HSE06 ΔSCF on r2SCAN+rVV10 geometries gives an O atom (in C5H7O2; bonded to C, and to Hf of the surface; one of 2 alike) of reacted acetylacetone (enol) (split into C5H7O2 (on Hf) and H (on O)) on bare, unpassivated amorphous HfO2 (coverage 0.84 per nm²) (remark: its lab check passed, but had no case like this; one small patch, and a learned potential made the glass; other products may be lower) an E_B(O 1s) (adsorbate-free surface E_vac = 0, calibrated to one experimental line) of 537.59 eV and a binding energy offset of the oxygen 1s photoemission peak from the substrate's own peak of 1.97 eV.